Simulation summary

crystal & method & remark & result \\
\hline
β-Al$_{0.25}$In$_{0.5}$Ga$_{1.25}$O$_3$/β-In$_{0.25}$Ga$_{1.75}$O$_3$ heterojunction, strained to β-Al$_{0.25}$In$_{0.5}$Ga$_{1.25}$O$_3$ (−201) & a dielectric-dependent hybrid + spin-orbit coupling & this method failed a lab check: barrier for holes & hole barrier from the first layer into the second 0.188 eV \\
GaSb/Zn$_{0.25}$Cd$_{0.625}$Mg$_{0.125}$Se heterojunction, strained to GaSb (110) & HSE06 + spin-orbit coupling & - & hole barrier from the first layer into the second 1.58 eV; calculated first layer's gap 0.593 eV; calculated second layer's gap 1.59 eV \\
β-Al0.5In0.5GaO3/β-Ga2O3 on β-Al0.5In0.5GaO3(001) & a dielectric-dependent hybrid + spin-orbit coupling & this method failed a lab check: barrier for holes & hole barrier from the first layer into the second 0.122 eV \\
PbHf$_{0.75}$Sn$_{0.25}$O$_3$/LaAl$_{0.25}$Y$_{0.75}$O$_3$ heterojunction, strained to LaScO$_3$ (001) & a dielectric-dependent hybrid + spin-orbit coupling & - & hole barrier from the first layer into the second 0.309 eV; calculated first layer's gap 3.54 eV; calculated second layer's gap 6.65 eV \\
β-Al$_{0.25}$In$_{0.25}$Ga$_{1.5}$O$_3$/β-Al$_{0.5}$In$_{0.5}$GaO$_3$ heterojunction, strained to β-Al$_{0.5}$In$_{0.5}$GaO$_3$ (−201) & a dielectric-dependent hybrid + spin-orbit coupling & this method failed a lab check: barrier for holes & hole barrier from the first layer into the second -0.230 eV \\
Ge/Al0.375Ga0.625As on Ge(110) & HSE06 + spin-orbit coupling & - & hole barrier from the first layer into the second 0.839 eV; calculated first layer's gap 0.716 eV; calculated second layer's gap 1.81 eV \\
Ge/ZnSe$_{0.8125}$Te$_{0.1875}$ heterojunction, strained to Ge (110) & HSE06 + spin-orbit coupling & - & hole barrier from the first layer into the second 1.16 eV; calculated first layer's gap 0.716 eV; calculated second layer's gap 2.02 eV \\
InP/MgS heterojunction, strained to In$_{0.25}$Ga$_{0.75}$As (110) & HSE06 + spin-orbit coupling & - & hole barrier from the first layer into the second 2.12 eV; calculated first layer's gap 1.43 eV; calculated second layer's gap 4.29 eV \\